Computed values

According to HSE06, Cu4YLa (space group F-43m, #216) (on the lattice of LaYRu4) has a D(E) averaged from about 0.2 eV below to about 0.2 eV above EF of 0.790 states/eV per atom.
According to SevenNet-l3i5 (machine-learned potential), Cr2InB2 (space group Cmmm) (+4.5% uniaxial strain along [010]) has a minimum optical phonon frequency ω_min at the Γ point (imaginary modes negative) of 59.06 cm⁻¹.
At the HSE12 level, Ga2SrS2Se2 (space group Cccm, #66) shows a calculated E_gap of 3.6 eV.
According to r2SCAN, HfSiC2 (space group P6_3mc, #186) (at 7.5 GPa) has a V/N of 13 A^3/atom.
According to PBEsol, ZrSi2C3 (space group Imm2, #44) has a VRH shear modulus G of 58.08 GPa, a polycrystalline Young's modulus (Hill) of 157.9 GPa, a Poisson's ratio from the Hill-averaged bulk and shear moduli of 0.359, a longitudinal sound speed in the polycrystalline material of 7.915 km s⁻¹ and a polycrystalline transverse sound velocity of 3.711 km s⁻¹.
According to PBEsol, Sn2RbCsO3 (space group R-3m, #166) (-2.4% biaxial strain in the (10-10) plane, other dimensions held) has an E_strain of 5.559 meV atom⁻¹ and an average in-plane stress (tensile positive) of -1.613 GPa.
According to RPA@r²SCAN, In2NiPd (space group Fm-3m, #225) has an enthalpy of formation of -0.4 eV per atom.
According to PET-OMat-S (machine-learned potential), TlCuAgInCl6 (space group R3) has an enthalpy of formation of -1.0 eV per atom.